Simulation summary

Task: estimate the LAK on r2SCAN geometries result for an O atom (bonded to 1 In, 1 Ga and 1 Zn; 2.96 Å from the defect) at interstitial H (charge -1; as H on metal; nearest metals Zn at 1.6 Å, Ga at 2.0 Å, Zn at 3.0 Å, Zn at 3.1 Å and In at 3.2 Å) in low-density non-crystalline InGaZnO4 (mass density 5.53 g/cm³) (remark: such values missed their lab check; a learned potential made the glass; usually not the lowest form at this charge).
Answer: quadrupole coupling C_Q of ¹⁷O 4.61 MHz